compound & case & method & remark & resistivity at 295 K for a film thickness of 5 nm [μΩ cm] & resistivity at 295 K for a film thickness of 10 nm [μΩ cm] & resistivity at 295 K for a film thickness of 20 nm [μΩ cm] \\
\hline
WC-type TaN & (112̄0) surface orientation, [0001] transport direction, no grain boundaries, purely diffuse surface scattering & r2SCAN + a Boltzmann size-effect model & not checked against measurements; its bulk resistivity comes from a calculation that missed its lab check & 359 & 225 & 148 \\